Computed values

| crystal | space group | case | method | remark | result |
|---|---|---|---|---|---|
| Ti₂AlN | P6₃/mmc, #194 | substitutional palladium impurity at the aluminum site | RPBE on r2SCAN geometries | not checked against measurements | solution energy of Pd relative to bulk Pd and bulk Al -0.02 eV |
| TiC | Fm-3m | N trapped at a vacancy of C, N next to 6 Ti, including the vacancy's formation, N taken from N2 gas, removed C referred to the pure element | PBEsol on rescaled r2SCAN geometries | not checked against measurements | E_sol (no ZPE) -2.35 eV; ZPE-corrected solution energy (ZPE from r2SCAN) -2.33 eV |
| TaN | P6̄m2, #187 | substitutional palladium impurity at the nitrogen site, element-rich limits at μi = μi(pure element) or where a vacancy formation energy reaches zero, other compounds neglected | RPBE on r2SCAN geometries | not checked against measurements | heat of solution of bulk palladium at the Ta-rich limit 7.25 eV; heat of solution of bulk palladium at the N-rich limit 9.14 eV |
| MgAl₂O₄ glass | - | one Ar atom, lowest-energy site in one cell, centered 2.61 Å from the nearest atom of the pristine glass, shortest contact Ar–O 2.78 Å | rev-vdW-DF2 on r2SCAN+rVV10 geometries | not checked against measurements; a learned potential made the glass | binding energy of the dissolved species in the host (free gas as zero, negative if bound) 0.64 eV |
| ZrC | Fm3̄m, #225 | substitutional osmium impurity at the carbon site, element-rich limits at μi = μi(pure element) or where a vacancy formation energy reaches zero, other compounds neglected | optB86b-vdW on r2SCAN geometries | not checked against measurements | heat of solution of bulk osmium at the Zr-rich limit 6.03 eV; heat of solution of bulk osmium at the C-rich limit 7.22 eV |
| GeSe₂ glass | - | one Ne atom, lowest-energy site in one cell, centered 3.33 Å from the nearest atom of the pristine glass, shortest contact Ne–Se 3.34 Å | rev-vdW-DF2 on r2SCAN+rVV10 geometries | not checked against measurements; a learned potential made the glass | binding energy of the dissolved species in the host (free gas as zero, negative if bound) -0.07 eV |
| HfN | Fm3̄m, #225 | substitutional lanthanum impurity at the hafnium site, element-rich limits at μi = μi(pure element) or where a vacancy formation energy reaches zero, other compounds neglected | optB86b-vdW on r2SCAN geometries | not checked against measurements | heat of solution of bulk lanthanum at the Hf-rich limit 1.66 eV; heat of solution of bulk lanthanum at the N-rich limit 0.00 eV |
| Ta₂C | P3̄m1, #164 | substitutional hafnium impurity at the tantalum site, element-rich limits at μi = μi(pure element) or where a vacancy formation energy reaches zero, other compounds neglected | PBEsol on r2SCAN geometries | not checked against measurements | heat of solution of bulk hafnium at the Ta-rich limit 0.05 eV; heat of solution of bulk hafnium at the C-rich limit -0.95 eV |
| TiSi | Pnma, #62 | substitutional magnesium impurity at the titanium site | r2SCAN meta-GGA | not checked against measurements | solution energy of Mg relative to bulk Mg and bulk Ti 2.44 eV |
| RuO₂ | P4₂/mnm, #136 | V_O–F complex, F with 3 Ru and 1 O neighbors, including O vacancy formation, chemical potentials from gaseous F₂ for F and the pure element for O | RPBE on rescaled r2SCAN geometries | not checked against measurements; run without spin, though r2SCAN would give the crystal moments | E_sol (no ZPE) -0.60 eV; ZPE-corrected solution energy (ZPE from r2SCAN) -0.56 eV |
| Ta₄N₅ | I4/m, #87 | substitutional sodium impurity at the tantalum site, element-rich limits at μi = μi(pure element) or where a vacancy formation energy reaches zero, other compounds neglected | r2SCAN meta-GGA | not checked against measurements | heat of solution of bulk sodium at the Ta-rich limit 1.46 eV; heat of solution of bulk sodium at the N-rich limit -0.50 eV |
| excess Bi atom in non-crystalline Ru₇₂B₂₈ | - | largest interstitial voids as initial sites, relaxed, arithmetic mean over sites | RPBE on r2SCAN geometries | not checked against measurements; a learned potential made the glass | solution energy with bulk bismuth as the reference state 2.48 eV |